Calculated properties

We ran DFT-r2SCAN on Sc7Fe2Te2 in Imm2, #44 and found that its elastic stiffness constant C11 is 113 GPa, its elastic stiffness constant C12 is 46.5 GPa, its elastic stiffness constant C13 is 45.9 GPa, its elastic stiffness constant C22 is 127 GPa, its elastic stiffness constant C23 is 47.1 GPa and its elastic stiffness constant C33 is 110 GPa. We ran r²SCAN+rVV10 on ordered La2Se0.5S2.5 in Immm, #71 and found that its elastic stiffness constant C44 is 13.5 GPa, its elastic stiffness constant C55 is 22.4 GPa and its elastic stiffness constant C66 is 43.9 GPa. When TiNb8 in I4/mmm, #139 is calculated with DFT-r2SCAN, the elastic stiffness constant C11 is 243 GPa, the elastic stiffness constant C12 is 132 GPa, the elastic stiffness constant C13 is 126 GPa, the elastic stiffness constant C33 is 247 GPa, the elastic stiffness constant C44 is 14.2 GPa and the elastic stiffness constant C66 is 16.9 GPa. We ran r²SCAN+U on Sr2YWO6 in C2/m and found that its elastic stiffness constant C44 is 56.9 GPa, its elastic stiffness constant C55 is 89.2 GPa, its elastic stiffness constant C66 is 40.3 GPa, its elastic stiffness constant C15 is 19.3 GPa, its elastic stiffness constant C25 is -25.4 GPa and its elastic stiffness constant C35 is -21.9 GPa. When ordered Hg0.5Cd0.5Te in Pnma, #62 is calculated with r²SCAN+rVV10, the elastic stiffness constant C11 is 26.6 GPa, the elastic stiffness constant C12 is 10.3 GPa, the elastic stiffness constant C13 is 20.0 GPa, the elastic stiffness constant C22 is 42.7 GPa, the elastic stiffness constant C23 is 12.9 GPa and the elastic stiffness constant C33 is 34.9 GPa. We ran DFT-r2SCAN on Mg3Zn4Ga4 in Immm and found that its elastic stiffness constant C11 is 62.0 GPa, its elastic stiffness constant C12 is 50.6 GPa, its elastic stiffness constant C13 is 38.5 GPa, its elastic stiffness constant C22 is 120 GPa, its elastic stiffness constant C23 is 52.0 GPa and its elastic stiffness constant C33 is 146 GPa. When SrV6O11 in Cc, #9 is calculated with r²SCAN+U, the elastic stiffness constant C11 is 316 GPa, the elastic stiffness constant C12 is 148 GPa, the elastic stiffness constant C13 is 118 GPa, the elastic stiffness constant C22 is 333 GPa, the elastic stiffness constant C23 is 120 GPa and the elastic stiffness constant C33 is 306 GPa. When C16H20AuN4NaO4S6 in P-1, #2 is calculated with r²SCAN+rVV10, the elastic stiffness constant C24 is -11.9 GPa, the elastic stiffness constant C25 is -0.6 GPa, the elastic stiffness constant C26 is 7.0 GPa, the elastic stiffness constant C34 is -0.1 GPa, the elastic stiffness constant C35 is -0.3 GPa and the elastic stiffness constant C36 is -1.3 GPa. We ran DFT-r2SCAN on Sc4ZrRh in C2/m, #12 and found that its elastic stiffness constant C44 is 45.4 GPa, its elastic stiffness constant C55 is 38.6 GPa, its elastic stiffness constant C66 is 41.4 GPa, its elastic stiffness constant C15 is -2.9 GPa, its elastic stiffness constant C25 is -10.1 GPa and its elastic stiffness constant C35 is 7.4 GPa. We ran DFT-r2SCAN on Rh2CuTe in I4/mmm, #139 and found that its elastic stiffness constant C11 is 233 GPa, its elastic stiffness constant C12 is 146 GPa, its elastic stiffness constant C13 is 157 GPa, its elastic stiffness constant C33 is 230 GPa, its elastic stiffness constant C44 is 57.1 GPa and its elastic stiffness constant C66 is 88.6 GPa. When La2Au3Zn4Ga in P-4m2, #115 is calculated with DFT-r2SCAN, the elastic stiffness constant C11 is 112 GPa, the elastic stiffness constant C12 is 72.3 GPa, the elastic stiffness constant C13 is 84.5 GPa, the elastic stiffness constant C33 is 114 GPa, the elastic stiffness constant C44 is 29.4 GPa and the elastic stiffness constant C66 is 8.4 GPa. When SrTi(PO4)2 in C2/c, #15 is calculated with DFT-r2SCAN, the elastic stiffness constant C44 is 71.6 GPa, the elastic stiffness constant C55 is 39.2 GPa, the elastic stiffness constant C66 is 51.1 GPa, the elastic stiffness constant C15 is 9.0 GPa, the elastic stiffness constant C25 is 6.4 GPa and the elastic stiffness constant C35 is 3.1 GPa. When CaLaNi4Si2 in P-6m2 is calculated with DFT-r2SCAN, the elastic stiffness constant C11 is 217 GPa, the elastic stiffness constant C12 is 77.2 GPa, the elastic stiffness constant C13 is 47.7 GPa, the elastic stiffness constant C33 is 139 GPa and the elastic stiffness constant C44 is 21.4 GPa. When CaAu4ZnGa2 in R-3m, #166 is calculated with DFT-r2SCAN, the elastic stiffness constant C11 is 140 GPa, the elastic stiffness constant C12 is 86.1 GPa, the elastic stiffness constant C13 is 57.6 GPa, the elastic stiffness constant C33 is 76.8 GPa, the elastic stiffness constant C44 is 6.2 GPa and the elastic stiffness constant C14 is -2.6 GPa. When Ba2In5As5 in Pnma, #62 is calculated with r²SCAN+rVV10, the elastic stiffness constant C11 is 75.8 GPa, the elastic stiffness constant C12 is 32.0 GPa, the elastic stiffness constant C13 is 23.0 GPa, the elastic stiffness constant C22 is 94.4 GPa, the elastic stiffness constant C23 is 26.5 GPa and the elastic stiffness constant C33 is 93.2 GPa. We ran DFT-r2SCAN on RhSi3P3 in P1, #1 and found that its elastic stiffness constant C45 is -12.9 GPa, its elastic stiffness constant C46 is 12.4 GPa and its elastic stiffness constant C56 is 11.3 GPa.